Calculated properties

Compound	Symmetry	System	Functional	Remark	Isotropic ⁴⁵Sc hyperfine coupling a [MHz]	Axial ⁴⁵Sc hyperfine coupling b (A∥ = a + 2b) [MHz]
4H-SiC	P63mc	nearest-neighbor Al_{Si}–Sc_{Si} pair, 4H polytype, charge -1, spin 1/2, on the hexagonal site of Si and the quasi-cubic site of Si, about Cs symmetry, nucleus: Sc with 4 C at 2.09 to 2.17 Å, part of the defect, 2.14 Å from the atom with the most spin	PBEsol on HSE06 geometries	transition-metal guests' couplings missed their lab check	14.0	27.5
monoclinic HfO2	P21/c	Sc on Hf's site next to Zr on Hf's site, charge +1, spin 1, about C1 symmetry, nucleus: Sc with 7 O at 2.11 to 2.21 Å, part of the defect, 2.16 Å from the atom with the most spin	HSE06 hybrid DFT	transition-metal guests' couplings missed their lab check	-11.9	0.49